DFT results

Within optB88-vdW, NbSnS4 [P2/m, monoclinic] (-0.75% uniaxial strain parallel to [010]) is found to have an electronic density of states near the Fermi level (within about 0.2 eV) of 0.433 states/eV per atom.
In the lab, NiO (Fm-3m) shows an ordered moment of 2 μB (rock salt, for Ni). Within SCAN, bunsenite (nickel(II) oxide) (remark: not the ground state; doubtful) is found to have a largest on-site spin moment of 1.707 Bohr magnetons.
Within r2SCAN, tantalum tetraiodide [P4/mcc, tetragonal] (remark: doubtful: it includes the strain energy of another functional's geometry) is found to have an enthalpy of formation of -0.6 eV atom⁻¹.
Experiment gives unstrained ZnTiO3 (R-3) a band gap of 3.06 eV. Within PBE, zinc metatitanate [Pna2_1, orthorhombic] ((001) in-plane biaxial strain of +3%) is found to have a calculated Eg^dir of 2.827 eV.
Within rev-vdW-DF2, Ge2SbAsTe5 [P3m1, trigonal] ((0001) in-plane biaxial strain of -0.5%) is found to have an out-of-plane strain normal to (0001) of 0.522 %.
Ca3AsSb [Pm-3m, cubic] (-2.4% uniaxial strain parallel to [110]) was studied in GW (G0W0@PBE), where its calculated Eg^dir equals 0.912 eV.
Within RPBE, Eu2CdZn [P4/mmm] is found to have a largest on-site spin moment of 6.979 Bohr magnetons.
Within GW (G0W0@PBE), ordered GaP0.5Sb0.5 [P-4m2, tetragonal] is found to have a calculated electronic band gap of 0.6 eV.